Calculations on SnTa$_2$HfSe$_8$ in No. 10 with r²SCAN+rVV10 yield a formation energy of -0.93 eV per atom.
Calculations on Ba$_4$Si$_2$SeS$_7$ in No. 1 with MACE-MPA-0 (machine-learned potential) yield a formation energy of -1.61 eV per atom.
With DFT (LDA), we obtain for Al$_5$Ni$_2$Ru$_3$ in No. 10 (remark: doubtful: it includes the strain energy of another functional's geometry) a formation energy of -0.71 eV per atom.
With BEEF-vdW, we obtain for Zr2Pd2Au in Cmcm (remark: doubtful: it includes the strain energy of another functional's geometry) a formation energy of -0.62 eV per atom.
Calculations on YCo2Si2 in I4/mmm with MACE-MPA-0 (machine-learned potential) yield a formation energy of -0.83 eV per atom.
Calculations on CdMg$_5$Ir$_8$Si$_2$ in No. 38 with DFT-r2SCAN yield a formation energy of -0.44 eV per atom.
With MACE-MPA-0 (machine-learned potential), we obtain for Mg2CdSe3 in C2/m a formation energy of -0.98 eV per atom.
Calculations on Sc$_6$As$_2$S in No. 12 with optPBE-vdW (remark: doubtful: it includes the strain energy of another functional's geometry) yield a formation energy of -1.11 eV per atom.
Calculations on Cu$_4$PtCo in No. 164 with PET-OMat-S (machine-learned potential) yield a formation energy of 0.03 eV per atom.
With DFT-HSE06, we obtain for Ni$_3$Pt$_2$ in No. 6 (remark: doubtful: it includes the strain energy of another functional's geometry) a formation energy of -0.31 eV per atom.
Calculations on AgZr$_4$Hf in No. 123 with OFR2 (remark: doubtful: it includes the strain energy of another functional's geometry) yield a formation energy of -0.02 eV per atom.
With DFT-PBEsol, we obtain for Al$_6$Eu$_2$LaGe$_6$ in No. 162 a formation energy of -0.49 eV per atom.
With PET-MAD-S 1.6+D3(BJ) (machine-learned potential), we obtain for a 2D sheet of BiSrSe$_2$F in No. 129 (1 layer) a formation energy of -1.94 eV per atom.
With MACE-MPA-0 (machine-learned potential), we obtain for Ru$_3$FeY$_2$As$_2$P$_2$ in No. 5 a formation energy of -0.86 eV per atom.
With PBEsol+D3(BJ), we obtain for SnCu$_2$GeO$_6$ in No. 25 (remark: doubtful: it includes the strain energy of another functional's geometry) a formation energy of -1.07 eV per atom.
With r²SCAN+SOC, we obtain for Pd$_2$Ta in No. 71 (remark: doubtful: it includes the strain energy of another functional's geometry) a formation energy of -0.46 eV per atom.
Calculations on Ag$_2$Au$_6$Mn in No. 12 with DFT-PBEsol yield a formation energy of -0.05 eV per atom.
With r²SCAN+D4, we obtain for pyrite sodium hyperoxide (remark: doubtful: it includes the strain energy of another functional's geometry) a formation energy of -0.77 eV per atom. When NaO2 (Fm-3m) is measured, the formation enthalpy is -259.2 kJ/mol (298 K).
With WC, we obtain for Co$_5$Rh$_4$ in No. 139 (remark: doubtful: it includes the strain energy of another functional's geometry) a formation energy of 0.07 eV per atom.
With DFT-HSE06, we obtain for In2PSb in P-3m1 (remark: doubtful: it includes the strain energy of another functional's geometry) a formation energy of -0.01 eV per atom.
With r²SCAN+rVV10+SOC, we obtain for Sn$_6$V$_6$Hf in No. 191 (remark: doubtful: it includes the strain energy of another functional's geometry) a formation energy of -0.23 eV per atom.
With DFT-PBEsol, we obtain for CaP$_4$ in No. 14 a formation energy of -0.49 eV per atom.
With PET-OMAD-S (machine-learned potential), we obtain for NbTa$_3$S$_8$ in No. 71 a formation energy of -0.97 eV per atom.
With DFT (LDA), we obtain for V2Al2B in Amm2 (remark: doubtful: it includes the strain energy of another functional's geometry) a formation energy of -0.08 eV per atom.
With DFT-r2SCAN, we obtain for Cu$_2$YO$_4$ in No. 88 a formation energy of -1.94 eV per atom.
With AM05, we obtain for LaY5P6 in C2/m (remark: doubtful: it includes the strain energy of another functional's geometry) a formation energy of -1.60 eV per atom.
Calculations on a 2D sheet of W$_2$S$_3$Te in No. 12 (1 layer) with DFT (LDA) (remark: doubtful: it includes the strain energy of another functional's geometry) yield a formation energy of -0.74 eV per atom.
Calculations on ThK$_4$O$_4$ in No. 12 with r²SCAN+D3(BJ) (remark: doubtful: it includes the strain energy of another functional's geometry) yield a formation energy of -2.28 eV per atom.
With DFT-HSE06, we obtain for AlGaAu$_2$Ca in No. 129 (remark: doubtful: it includes the strain energy of another functional's geometry) a formation energy of -0.61 eV per atom.
With DFT-PBEsol, we obtain for Pt$_3$Fe$_3$V$_2$ in No. 21 (remark: doubtful) a formation energy of -0.36 eV per atom.
Calculations on Al$_4$PtNiCo$_6$Ir$_4$ in No. 69 with DFT-r2SCAN (remark: doubtful) yield a formation energy of -0.35 eV per atom.
With DFT-HSE06, we obtain for Sn$_2$Pt in No. 14 (remark: doubtful: it includes the strain energy of another functional's geometry) a formation energy of -0.50 eV per atom.